Computed values

Compound  Space group  System  Method  Remark  Density of states within about 0.2 eV of the Fermi energy [states/eV per atom]
Ga2AlInAsBi3  #8  uniaxial ε_[010] = +2%, ε_⊥ = 0  GGA-PBEsol  doubtful  0.077